Calculated properties

When the interstitial-interstitial C–H complex in molybdenum (No. 229) (108-site supercell, pair separation 3.06 Å, 1 common host neighbor, C coordinated by 6 Mo and H by 4 Mo) is calculated with r2SCAN, the change in relaxation volume upon pair formation is 0.0 Å^3, the max. displacement of a matrix atom is 0.37 Å, the C Bader charge is -1.49 e, the closest C-Mo contact is 1.95 Å, the H Bader charge is -0.52 e and the closest H-Mo contact is 1.82 Å. When the substitutional Al-Mo pair (both on Cu sites) in copper (No. 225) (108-site cell, d_pair = 2.64 Å, site-to-site distance 2.53 Å, 4 host neighbors in common) is calculated with r2SCAN, the change in relaxation volume upon pair formation is 0.5 Å^3, the max. displacement of a matrix atom is 0.07 Å, the Al Bader charge is 1.74 e, the closest Al-Cu contact is 2.49 Å, the off-centre shift of aluminum relative to its lattice site is 0.07 Å and the Mo Bader charge is 0.25 e. When the Cu-O pair (Cu on Ru's site and interstitial O) in Ru (P63/mmc) (96-site supercell, 2.83 Å apart, sharing 3 host neighbours, O beside 4 Ru) is calculated with r2SCAN, the change in relaxation volume upon pair formation is 0.1 Å^3, the max. displacement of a matrix atom is 0.39 Å, the Cu Bader charge is 0.06 e, the closest Cu-Ru contact is 2.62 Å, the off-centre shift of copper relative to its lattice site is 0.05 Å and the O Bader charge is -0.96 e. When the Co_Al + N_i defect complex in aluminum (No. 225) (supercell of 108 sites, pair distance 3.46 Å, 2 shared host neighbours, N with 4 neighbouring Al) is calculated with r2SCAN, the change in relaxation volume upon pair formation is 1.2 Å^3, the max. displacement of a matrix atom is 0.18 Å, the Co Bader charge is -1.37 e, the closest Co-Al contact is 2.65 Å, the off-centre shift of cobalt relative to its lattice site is 0.12 Å and the N Bader charge is -2.47 e.